MgGaAlO4 in P4122, Ga vacancy
functional: the study of a defect (r2SCAN, against HSE06's band edges, with one trapped carrier's self-interaction removed)
defect formation energy (DFE) with E_F at the center of the band gap, under defect-favoring growth conditions: 5.36 eV

tetragonal Ga2Sr3O6 in I4/mmm, #139
functional: r²SCAN
magnetization M: 0.00 μ_B/atom

monoclinic ordered AgAlTe0.5Se1.5 in C2, #5
functional: G₀W₀@r2SCAN (with r2SCAN's spin-orbit coupling added)
calculated smallest direct gap from G0W0 with spin-orbit coupling: 2.43 eV
calculated E_g,dir − E_g (G0W0+SOC): 0.00 eV

monoclinic PbCa15Ge16O48 in Cm, #8
functional: r2SCANh
cell volume per atom: 10.3 Å³/atom

monoclinic In31AgS32 in Cm, #8
functional: r²SCAN
D_calc: 5.00 g/cm^3
E_hull (compound itself excluded from the hull): 39 meV atom⁻¹
E_coh: 3.35 eV atom⁻¹

monoclinic InRbO in C2/m, #12
functional: optB86b-vdW
magnetization M: 0.00 μ_B/atom

monoclinic germanium tetraiodide (GeI4) in P2_1/c, #14
functional: DD-RSH-CAM with spin-orbit coupling
calculated minimum direct energy gap less the fundamental gap with the dielectric-dependent range-separated hybrid DD-RSH-CAM: 0.11 eV

orthorhombic Ba3GeO4 in Pmn2_1, #31
functional: r2SCAN+rVV10
cell volume per atom: 19.8 Å³/atom

orthorhombic AuPt4Mg in Cmmm, #65
functional: r²SCAN
D_calc: 17.76 g/cm^3
E_hull (compound itself excluded from the hull): 60 meV atom⁻¹
E_coh: 5.01 eV atom⁻¹
Fermi-level density of states: 0.71 per eV per atom

Zr4Si3Sb5 in P-42m
functional: r²SCAN
incompressibility: 106 GPa

orthorhombic Au3La4Ge (110) surface in Pmm2, #25
functional: r²SCAN
surface energy per unit area: 0.83 J m-2

triclinic CrGe15Te8Se8 in P1, #1
functional: r²SCAN
shear modulus G: 21 GPa
Young's modulus of elasticity: 49 GPa